Calculated properties

Pd2P (P-62m), (10-11) surface; DFT (r2SCAN); surface energy γ 0.8 J/m^2